Compound	Theory	Remark	Result
rhombohedral Ga2O3(01-12)/rhombohedral Ba3P2O8(0001) stack	r²SCAN+rVV10	-	work of interfacial separation 0.764 J/m2; minimum interfacial distance 1.91 angstrom; interface dipole barrier 2.19 eV
tetragonal LaCuOS(102)/orthorhombic Sb2Se3(100) stack	r²SCAN+rVV10	-	work of interfacial separation 0.540 J/m2; minimum interfacial distance 2.66 angstrom; interface dipole barrier -0.112 eV
cubic LaRu2(110)/trigonal Si3N4(10-10) stack	r²SCAN+rVV10	this method failed a lab check: work of separation	work of interfacial separation 3.90 J/m2
cubic ErAuSn(100)/cubic CaSe(100) stack	r²SCAN+rVV10	-	work of interfacial separation 0.652 J/m2; minimum interfacial distance 2.78 angstrom; interface dipole barrier 1.09 eV
hexagonal MoTe2(0001)/cubic ScN(100) stack	r²SCAN+rVV10	-	work of interfacial separation 0.542 J/m2; minimum interfacial distance 3.20 angstrom; interface dipole barrier 0.396 eV
C2/m NbSb2(001) on Fm-3m Au(111)	r²SCAN+rVV10	-	work of interfacial separation 2.41 J/m2; minimum interfacial distance 2.70 angstrom; contact potential difference (CPD) -1.48 eV
Mo(110) on BaF2(110) (fluorite structure)	r²SCAN+rVV10	this method failed a lab check: a work of adhesion's change between two substrates	work of separation (WoS) 0.570 J/m2; work of adhesion (capped at twice the metal surface energy) 0.566 J/m2; equilibrium contact angle 146 degrees
hexagonal InGaO3(0001)/cubic LuN(100) stack, fit 2	r²SCAN+rVV10	-	work of interfacial separation 1.42 J/m2; minimum interfacial distance 1.98 angstrom; interface dipole barrier 0.562 eV
orthorhombic Bi2Al4O9(100)/cubic BaSnO3(110) stack	r²SCAN+rVV10	-	work of interfacial separation 0.783 J/m2; minimum interfacial distance 2.23 angstrom; interface dipole barrier -1.79 eV
tetragonal CsN3(112)/trigonal SnS2(0001) stack	r²SCAN+rVV10	-	work of interfacial separation 0.242 J/m2; minimum interfacial distance 3.44 angstrom; interface dipole barrier -0.624 eV
trigonal La2O3(0001)/cubic GaAs(111)A stack, fit 2	r²SCAN+rVV10	-	work of interfacial separation 1.35 J/m2; minimum interfacial distance 1.99 angstrom; interface dipole barrier -1.57 eV
Fm-3m CaO(100) on Fm-3m Rb2Se(110), fit 2	r²SCAN+rVV10	-	work of interfacial separation 0.320 J/m2; minimum interfacial distance 2.99 angstrom; interface dipole barrier 0.293 eV
Fd-3m Bi2Ru2O7(111) on Pbcn W2C(101)	r²SCAN+rVV10	-	work of interfacial separation 3.49 J/m2; minimum interfacial distance 1.90 angstrom; contact potential difference (CPD) 0.292 eV
cubic PrMg(100)/cubic SrTiO3(100) stack	r²SCAN+rVV10	this method failed a lab check: work of separation	work of interfacial separation 3.33 J/m2
cubic GaSb(110)/orthorhombic YF3(010) stack	r²SCAN+rVV10	-	work of interfacial separation 0.323 J/m2; minimum interfacial distance 2.42 angstrom; interface dipole barrier 0.128 eV
R-3m Sb2Te3(0001) on F-43m AlP(110)	r²SCAN+rVV10	-	work of interfacial separation 0.335 J/m2; minimum interfacial distance 2.93 angstrom; interface dipole barrier -0.608 eV
cubic LaN(100)/cubic AlP(110) stack	r²SCAN+rVV10	-	work of interfacial separation 1.24 J/m2; minimum interfacial distance 1.92 angstrom; interface dipole barrier -3.33 eV
interface between Cu3Au(111) and Al-terminated V2AlC(0001)	r²SCAN+rVV10	-	work of separation (WoS) 3.16 J/m2; work of adhesion (capped at twice the metal surface energy) 3.16 J/m2; equilibrium contact angle 19.8 degrees; interfacial spacing d 2.17 angstrom
cubic SrTl(100)/trigonal BaSb2O6(10-11) stack	r²SCAN+rVV10	this method failed a lab check: work of separation	work of interfacial separation 2.28 J/m2
cubic ZnCr2O4(100)/orthorhombic Sr3P4(110) stack	r²SCAN+rVV10	-	work of interfacial separation 1.91 J/m2; minimum interfacial distance 2.33 angstrom; interface dipole barrier 1.54 eV
hexagonal Hf(0001)/rhombohedral Bi(01-12) stack	r²SCAN+rVV10	-	work of interfacial separation 2.50 J/m2; minimum interfacial distance 3.03 angstrom; contact potential difference (CPD) 0.578 eV
cubic Mg2Si(110)/orthorhombic Rb2PtS2(011) stack, fit 2	r²SCAN+rVV10	-	work of interfacial separation 0.395 J/m2; minimum interfacial distance 2.63 angstrom; interface dipole barrier 2.55 eV
Cmc21 HfGeTe4(010) on Fm-3m CaF2(110)	r²SCAN+rVV10	-	work of interfacial separation 0.226 J/m2; minimum interfacial distance 3.28 angstrom; interface dipole barrier 0.340 eV
cubic ZrO2(110)/cubic TiPtGe(110) stack	r²SCAN+rVV10	-	work of interfacial separation 2.15 J/m2; minimum interfacial distance 1.78 angstrom; interface dipole barrier -1.88 eV